AlClI2 (space group P1); r2SCAN+D3(BJ); atomic volume: 32 Å³ per atom
Zr2Lu3YP6 (space group Amm2); rev-vdW-DF2; electronic DOS in a window of about ±0.4 eV centered on the Fermi energy: 0.271 states/eV per atom
LiRbTe (space group P-6m2); DFT-HSE06 (remark: doubtful: it includes the strain energy of another functional's geometry); formation energy: -1.1 eV per atom
wurtzite cadmium selenide, -1% biaxial strain in the (10-10) plane; DFT-PBEsol; ΔE vs. the undeformed cell: 1.388 meV atom⁻¹; ⟨σ_∥⟩ (tension positive): -0.682 GPa